Crystal  Space group  Theory  Common logarithm of the Kondo scale T_K in K  Empty-shell (4f⁰) fraction of cerium in the Kondo model [%]  Average 4f hybridisation strength Δ in the 3 eV window just below E_F [meV]
CeNi5Si3  Cmcm, orthorhombic  DFT (PBEsol)  2.6  13  109
Ce2Ge5Pt3  Ibam, orthorhombic  DFT (PBEsol)  0.4  1  80
Al2Ce2Co15  R-3m, rhombohedral  DFT (PBEsol)  4.0  45  238
Ce2AlSi3  Imm2  DFT (PBEsol)  1.9  3  77
Ce2Re3Si5  P4/mnc  DFT (PBEsol)  3.6  36  155
CeNi2P2  I4/mmm, tetragonal  DFT (PBEsol)  3.3  27  128
Al2CeSi2  P-3m1, trigonal  DFT (PBEsol)  0.5  1  87
CeMg6Zn3  P6/mmm, hexagonal  DFT (PBEsol)  2.2  7  46